DFT results

formula  space group  case  method  remark  result
AlFrGe  P4/nmm  (101) surface, 7.9 Å thick  DFT (PBEsol)  -  density of states within about 0.2 eV of the Fermi level 0.093 states/eV per atom
HfInPd$_2$  P4/mmm  (110) surface, 7.1 Å thick  r2SCAN+SOC  -  work function 4.34 eV
Ta4WRu3  I4/mmm  neutral Ru vacancy (14-fold site), 32-atom cell, from the pure elements  hybrid DFT (HSE06)  doubtful: it includes the strain energy of another functional's geometry  formation energy 2.12 eV
AuBaGeIn$_2$  I4mm  (100) surface, 9.3 Å thick  DFT (r2SCAN)  -  mean distance to the nearest neighbour 2.858 Å; distance between the film's outermost nuclei 7.524 Å; shortest distance between two atoms 2.558 Å
Hf3Zr3GaSb2  P-62m  (10-10) surface, 6.5 Å film  DFT (PBEsol)  -  density of states within about 0.2 eV of the Fermi level 1.295 states/eV per atom
Cd$_5$HgTe$_6$  C2  (100) surface, 13.8 Å thick  hybrid DFT (HSE06)  -  theoretical smallest direct gap 1.735 eV
AlInLa$_{14}$  P4/mmm  neutral In-on-La antisite (site 3 of 5), periodic cell with 32 atoms  DFT (r2SCAN)  -  density of states within about 0.4 eV of the Fermi level 1.317 states/eV per atom
Ag2S3  Fdd2  (100) surface, 15.0 Å film  DFT (r2SCAN)  -  ionization potential 5.48 eV
AgAu$_2$In$_4$Pd$_4$Zn  Cm  -  DFT (PBEsol)  doubtful: the cell and its end members may not have kept one structure  energy of mixing from AuAgPd2In2 and AuZnPd2In2 in the P3m1 structure -1.207 meV/atom
Hf4InGa  P4/mcc  neutral Hf vacancy, 24-atom cell, from the pure elements  OFR2  doubtful: it includes the strain energy of another functional's geometry  formation energy 2.94 eV
PtSeTe  P3m1  -  DFT (PBEsol)  -  volume 21.8 Å³ per atom
HfRh$_2$Y$_2$  P4/mbm  (100) surface, 13.9 Å thick  DFT (PBEsol)  -  theoretical band gap 0.00 eV
HfO$_8$Sn$_3$  P2  N replacing O (site 4 of 4), substitution level 1/16  DFT (LDA)  doubtful: it includes the strain energy of another functional's geometry  substitution energy 4.35 eV
MgScNb2N4  P2/m  -  MS-PBEl  -  density of states within about 0.4 eV of the Fermi level 0.339 states/eV per atom
Ag$_4$Sc  I4/m  (110) surface, 13.8 Å thick  r2SCAN+SOC  -  density of states within about 0.2 eV of the Fermi level 0.534 states/eV per atom
IrPTe  Pca2$_1$  -  SCAN+rVV10  -  mean electron effective mass 0.60 electron masses
RbCrVCl6  -  (11-20) film, about 9 Å thick  SOGGA  -  electron affinity 4.69 eV
CoPd3Ni4  C2/m  Zn substituting for Co, 1 in 4  hybrid DFT (HSE06)  doubtful: the cells may be in different spin or electronic states, so their differences needn't come from the stated change  density of states within about 0.4 eV of the Fermi level 0.294 states/eV per atom; spin polarisation near the Fermi level -25.91 %; net spin moment of the cell 23.85 μB
Cd2Zn3S4Se  Imm2  (100) surface, 7.9 Å film  DFT (PBEsol)  -  electron affinity 4.01 eV
Al$_2$MgPt$_4$Y  R$\bar{3}$m  -  DFT (PBEsol)  -  lowest optical phonon at the zone centre (negative if imaginary) 65.33 cm⁻¹
Al$_4$AsIn$_3$Sb$_6$  R3m  neutral interstitial Cu, supercell size: 42 atoms, reference: pure elements  vdW-DF3-opt2  doubtful: it includes the strain energy of another functional's geometry  formation energy 1.44 eV
Ge$_2$ScY$_2$  P4/mbm  (100) surface, 3.6 Å thick  HISS  -  density of states within about 0.2 eV of the Fermi level 0.995 states/eV per atom
FeHf$_2$V$_3$  P6$_3$/mmc  (10$\bar{1}$0) surface, 8.9 Å thick  HSEsol  -  theoretical band gap 0.00 eV
B$_4$MoNbW$_2$  Amm2  neutral vacant B site (site 3 of 3), periodic cell with 24 atoms  DFT (r2SCAN)  -  largest shift of a host atom 0.037 Å